When NbY3O7 (Pnma) is calculated with r²SCAN, the K_0 is 139 GPa.
We ran PBEsol on CaHF (P4/nmm) and found that its K_0 is 63 GPa.
We ran HSE06 on Sn2NiPd2Au (P3m1) and found that its K_0 is 145 GPa.
When BiGaCdTe (R3m) is calculated with PET-OMAD-S (machine-learned potential), the K_0 is 40 GPa.
When ScSeTe (P-1) is calculated with LDA, the K_0 is 53 GPa.
When Ti3NbN (Pm-3m) (on the lattice of Hf3NbN) is calculated with PET-OMat-S (machine-learned potential), the K_0 is 79 GPa.
We ran PBEsol on CrAu2 (Pnma) (remark: not the ground state) and found that its K_0 is 141 GPa.
When In6PAs5 (C222) is calculated with SOGGA11, the K_0 is 56 GPa.
When CuMnBa4Si6 (Fmm2) is calculated with r²SCAN (remark: not the ground state), the K_0 is 55 GPa.
When Zn2Au2Sc3Ge2 (Cm) is calculated with r²SCAN, the K_0 is 101 GPa.
We ran MACE-MPA-0 (machine-learned potential) on Sn2Rh2YMg (P-3m1) and found that its K_0 is 93 GPa.
We ran EAM (force field) on Co4Pd3Ni2 (C2/m) and found that its K_0 is 170 GPa.
We ran MACE-MPA-0 (machine-learned potential) on Bi2Cs (Fd-3m) (fixed RbBi2 cell) and found that its K_0 is 36 GPa.
When Pb7Ir2Ca (I4/mmm) is calculated with PET-OMat-S (machine-learned potential), the K_0 is 61 GPa.
When Ag2LiSbSe4 (P-42m) is calculated with r²SCAN, the K_0 is 10 GPa.
When Ga2Ti3 (P4/mbm) is calculated with LDA, the K_0 is 139 GPa.